Computed values

Q: What does r2SCAN give for LuInTeSe (space group Cm)?
A: The theoretical E<sub>gap</sub> is 0.96 eV.

Task: estimate the HSE06 result for C<sub>O</sub> (site 1 of 2) in strontium zirconium oxide (space group Pnma) (1 in 24).
Answer: theoretical maximum gap around the Fermi energy 2.180 eV, theoretical occupied-unoccupied gap 2.180 eV and net magnetic moment of the simulation cell (spin only) 2 Bohr magnetons

Q: What does LDA give for BaAs<sub>3</sub>(001) (space group P2<sub>1</sub>/c) (8.5 Å film)?
A: The electron affinity χ is 3.42 eV.

Task: estimate the r2SCAN result for Cu<sub>4</sub>Zn<sub>4</sub>Al (space group I4/mmm).
Answer: enthalpy of formation -0.08 eV atom⁻¹

Task: estimate the rVV10 result for a neutral Pt vacancy in MgWPt2 (space group P4/mmm) (32-atom cell).
Answer: DOS near E<sub>F</sub> (about ±0.4 eV) 0.487 states/eV per atom

Q: What does PBEsol give for vacancy-ordered double perovskite cesium hexabromohafnate(111) (space group Fm-3m) (6.2 Å film)?
A: The electron affinity χ is 2.92 eV.

Q: What does HISS give for Ti<sub>2</sub>TaMo<sub>6</sub> (space group C2/m)?
A: The theoretical E<sub>gap</sub> is 0.00 eV.

Task: estimate the LDA result for ordered Zr<sub>0.5</sub>Ti<sub>0.5</sub>As(11-20) (space group P-3m1) (7.4 Å film) (remark: doubtful: it includes the strain energy of another functional's geometry).
Answer: surface energy per unit area 1.69 J/m²